When CaBi2SiO6 (P2_1/c, #14) is calculated with DFT (r2SCAN), the net magnetic moment is 0.00 μB/atom.

We ran DFT (r2SCAN) on intermetallic ZrMnAu2 (Fm-3m, #225) and found that its formation energy is -0.47 eV/atom.